{"formula": "Pt3PdSi2Ge2", "sg": "P1", "case": "2 + 2 superlattice", "xc": "GGA-PBEsol", "average distance from Ge to its 8 nearest neighbors [Å]": 2.680}
{"formula": "PdNiSiGe", "sg": "P21", "case": "2 + 2 superlattice", "xc": "GGA-PBE", "average distance from Ge to its 8 nearest neighbors [Å]": 2.623, "average distance from Si to its 8 nearest neighbors [Å]": 2.528}